First-principles data

| Compound | System | Method | Remark | Overall activation energy (no ZPE) [eV] |
|---|---|---|---|---|
| outward migration of nitrogen at the Ru(10-15) stepped surface | 1.0 N atoms/nm², from its most stable site 2.15 to 4.3 Å deep to that up to 2.15 Å deep | r2SCAN+rVV10 on rescaled rev-vdW-DF2 geometries | the same calculation in rev-vdW-DF2 missed its lab check | 1.12 |